First-principles data

r²SCAN+U run on LiU3O8 (space group Amm2), at 600 K finished: κL = 3.1 W/(m·K), isotopically pure lattice thermal conductivity = 3.1 W/(m·K), lattice thermal conductivity at a grain size of 100 nm = 2.6 W/(m·K), lattice contribution to the thermal diffusivity = 1.1 mm²/s, CV per unit volume = 2.73 MJ/(m³ K), heat-capacity-weighted anharmonic phonon linewidth as a percentage of frequency = 7.6
r²SCAN and r²SCAN+rVV10 run on γ-gallium(II) selenide (space group No. 160) finished: largest ωLO among the polar modes = 309 cm^-1
HSE06 with spin–orbit coupling run on ferroelectric tin hypothiodiphosphate, p-type conduction finished: Seebeck coefficient S at T = 300 K and doping concentration 1e+18 cm⁻³ = 632 μV/K, Seebeck coefficient S at T = 300 K and doping concentration 1e+19 cm⁻³ = 434 μV/K, Seebeck coefficient S at T = 300 K and doping concentration 1e+20 cm⁻³ = 241 μV/K, Seebeck coefficient S at T = 300 K and doping concentration 1e+21 cm⁻³ = 85 μV/K
r²SCAN run on AuAg3Se2 (space group No. 214) finished: mean on-site interatomic force constant (IFC) for Ag = 38 N/m, mean on-site interatomic force constant (IFC) for Au = 99 N/m, mean on-site interatomic force constant (IFC) for Se = 93 N/m